Calculated properties

hydroxyl-covered monoclinic HfO2(-111) with OH densities of 2.3 nm⁻² (terminal) and 2.3 nm⁻² (bridging), C atom (bonded to 3 H and C; one of 3 alike) of intact adsorbed GaEt3, surface coverage 0.76 nm⁻² by HSE06 ΔSCF on r²SCAN+rVV10 geometries (remark: its lab check passed, but had no case like this) => binding energy Eb of the carbon 1s level with respect to the vacuum level of the surface without adsorbates (calibrated to one measured line) 289.45 eV
CH3-terminated amorphous SiO2 (4.1 Si-CH3 nm⁻²), C atom (in C5H2F6O2; bonded to O and 2 C, and to C of the surface) of reacted hexafluoroacetylacetone (enol) (turned into C6H5F6O2 (with CH3 from the slab, on Si)), surface coverage 0.69 nm⁻² by PBEsol ΔSCF on r²SCAN+rVV10 geometries (remark: its lab check passed, but had no case like this; one small patch, and a learned potential made the glass; other products may be lower) => binding energy Eb of the carbon 1s level with respect to the vacuum level of the surface without adsorbates (calibrated to one measured line) 292.87 eV
bare Mo(110), C atom (in C4H12NSi; bonded to 3 H and Si; C-Si 1.91 Å) of reacted SiMe3(NMe2) (split into C4H12NSi (on Mo) and CH3 (on Mo)), coverage 0.89 per nm² by RPBE ΔSCF on r²SCAN+rVV10 geometries (remark: its lab check passed, but had no case like this; other products may be lower) => binding energy Eb of the carbon 1s level with respect to the Fermi energy after calibration to one experimental line 284.02 eV
bare NiAl(110), C atom (bonded to 2 H and 2 C) of intact adsorbed CpH, coverage 1.08 per nm² by r²SCAN ΔSCF on r²SCAN+rVV10 geometries (remark: its lab check passed, but had no case like this) => binding energy Eb of the carbon 1s level with respect to the Fermi energy after calibration to one experimental line 284.88 eV
bare amorphous InGaZnO4, C atom (bonded to 3 H and N; one of 2 alike) of intact adsorbed SiH3(NMe2), coverage 0.86 per nm² by HSE06 ΔSCF on r²SCAN+rVV10 geometries (remark: its lab check passed, but had no case like this; one small patch, and a learned potential made the glass; at best metastable, as a reacted form is lower) => binding energy Eb of the carbon 1s level with respect to the vacuum level of the surface without adsorbates (calibrated to one measured line) 291.22 eV
bare Ru(0001) surface, C atom (in C5H7CuO2; bonded to O and 2 C; one of 2 alike) of the adsorbed product of the step Cu(acac)2 → Cu(acac)* + acac*, surface coverage 0.99 nm⁻² by PBEsol ΔSCF on r²SCAN+rVV10 geometries (remark: its lab check passed, but had no case like this; the product may have lower forms) => binding energy Eb of the carbon 1s level with respect to the Fermi energy after calibration to one experimental line 285.77 eV
Si3N4(0001) (β phase, NH2: 6.0 nm⁻², NH: 6.0 nm⁻²), C atom (in C3H12HfN3; bonded to 2 H, N and C) of the adsorbed product of the step N-Hf(NH2)(NEtMe)2* + NH3 → N-Hf(NH2)2(NEtMe)* + HNEtMe (earlier: Hf(NEtMe)4 binds at N-H and loses NEtMe as HNEtMe, then NH3 replaces the grafted group's NEtMe with NH2, releasing HNEtMe), surface coverage 0.67 nm⁻² by r²SCAN ΔSCF on r²SCAN+rVV10 geometries (remark: its lab check passed, but had no case like this; the product may have lower forms) => binding energy Eb of the carbon 1s level with respect to the vacuum level of the surface without adsorbates (calibrated to one measured line) 289.47 eV
bare alpha-Al2O3 (0001), C atom (in C3H9OSi; bonded to 3 H and O) of reacted SiMe3(OMe) (split into C3H9OSi (on Al and O) and CH3 (on Al)), surface coverage 0.73 nm⁻² by r²SCAN ΔSCF on r²SCAN+rVV10 geometries (remark: its lab check passed, but had no case like this; other products may be lower) => binding energy Eb of the carbon 1s level with respect to the vacuum level of the surface without adsorbates (calibrated to one measured line) 292.24 eV
gaseous bis(dimethylamino)dimethylsilane (SiMe2(NMe2)2), C atom (bonded to 3 H and Si; one of 2 alike), molecule in vacuo by RPBE ΔSCF on r²SCAN+rVV10 geometries => C 1s core ionization energy (vacuum-level reference, calibrated using one measured peak) 289.55 eV, EB(C 1s) − EB(C 1s of C bonded to 4 H in gas-phase CH4) -1.29 eV
bare AlN(10-10) surface, C atom (bonded to H and 2 C; C-C 1.38 to 1.39 Å; one of 2 alike) of intact adsorbed pyridine, surface coverage 1.08 nm⁻² by r²SCAN ΔSCF on r²SCAN+rVV10 geometries (remark: its lab check passed, but had no case like this; less sure, as electrons probably drifted into a level that the hole pulls down) => binding energy Eb of the carbon 1s level with respect to the vacuum level of the surface without adsorbates (calibrated to one measured line) 290.93 eV
bare RuAl(110) surface, C atom (in C2H6FSi; bonded to 3 H and Si; one of 2 alike) of reacted SiMe3F (split into C2H6FSi (on Ru) and CH3 (on Ru)), surface coverage 1.00 nm⁻² by RPBE ΔSCF on r²SCAN+rVV10 geometries (remark: its lab check passed, but had no case like this; other products may be lower) => binding energy Eb of the carbon 1s level with respect to the Fermi energy after calibration to one experimental line 283.73 eV
gaseous methyltrioxorhenium (ReO3Me), C atom (bonded to 3 H and Re), molecule in vacuo by HSE06 ΔSCF on r²SCAN+rVV10 geometries (remark: its lab check passed, but lacked some of these elements) => C 1s core ionization energy (vacuum-level reference, calibrated using one measured peak) 291.63 eV, EB(C 1s) − EB(C 1s of C bonded to 4 H in gas-phase CH4) 0.79 eV
Si(100)-(2×1), with one OH and one H on each dimer, and every OH on the same side of the row, C atom (in C5H2F6O2; bonded to 3 F and C; one of 2 alike) of reacted hexafluoroacetylacetone (enol) (inserted into a surface Si-Si bond), coverage 0.85 per nm² by PBEsol ΔSCF on r²SCAN+rVV10 geometries (remark: its lab check passed, but had no case like this; other products may be lower; less sure, as electrons probably drifted into a level that the hole pulls down) => binding energy Eb of the carbon 1s level with respect to the vacuum level of the surface without adsorbates (calibrated to one measured line) 296.13 eV
bare CoSi2(111), ending in a Si-Co-Si trilayer, C atom (in C4H10Ga; bonded to 3 H and C; one of 2 alike) of reacted GaEt3 (split into C4H10Ga (on Co and Si) and C2H5 (on Si)), coverage 0.91 per nm² by r²SCAN ΔSCF on r²SCAN+rVV10 geometries (remark: its lab check passed, but had no case like this; other products may be lower) => binding energy Eb of the carbon 1s level with respect to the Fermi energy after calibration to one experimental line 283.94 eV
amorphous Al2O3 on amorphous InGaZn4O7, added C atom (bonded to 1 H at 1.09 Å and 4 Zn at 1.92 to 2.05 Å; 2.0 Å into the amorphous InGaZn4O7 from the interface) at C on O's site with added H (charge -1; 1.6 Å into the amorphous InGaZn4O7 from the interface) in a stack by r²SCAN ΔSCF on HSE06 geometries (remark: atoms' shifts narrowly missed their lab check; one small model of the interface; a lower structure may be missing) => C 1s peak position (binding energy, amorphous InGaZn4O7 VBM at zero, calibrated to one experimental peak) 280.16 eV
bare Ir(111) surface, C atom (bonded to 2 H and 2 C) of intact adsorbed CpH, surface coverage 0.98 nm⁻² by r²SCAN ΔSCF on r²SCAN+rVV10 geometries (remark: its lab check passed, but had no case like this) => binding energy Eb of the carbon 1s level with respect to the Fermi energy after calibration to one experimental line 283.99 eV
bare W(110), C atom (in C4H10AlO; bonded to 3 H and Al) of reacted AlMe2(OiPr) (split into C4H10AlO (on W) and CH3 (on W)), coverage 0.88 per nm² by PBEsol ΔSCF on r²SCAN+rVV10 geometries (remark: its lab check passed, but had no case like this; other products may be lower; a charge-transfer final state, so the main line may lie higher) => binding energy Eb of the carbon 1s level with respect to the Fermi energy after calibration to one experimental line 283.76 eV
bare C54-TiSi2(001), C atom (bonded to 3 H and Al, and to Ti of the surface; one of 2 alike) of intact adsorbed AlMe2(OiPr), coverage 0.64 per nm² by r²SCAN ΔSCF on r²SCAN+rVV10 geometries (remark: its lab check passed, but had no case like this; the thin slab distorts; the surface is metastable, as it has a lower form; a bond of the surface opens) => binding energy Eb of the carbon 1s level with respect to the Fermi energy after calibration to one experimental line 284.07 eV